| Formula | Symmetry | System | Functional | Seebeck coefficient at 600 K (doping 1e+18 per cm³) [μV/K] | Seebeck coefficient at 600 K (doping 1e+19 per cm³) [μV/K] | Seebeck coefficient at 600 K (doping 1e+20 per cm³) [μV/K] | Seebeck coefficient at 600 K (doping 1e+21 per cm³) [μV/K] |
|---|---|---|---|---|---|---|---|
| AsPO5 | C2/c, no. 15 | electron transport | HSE06+SOC | -552 | -355 | -172 | -57 |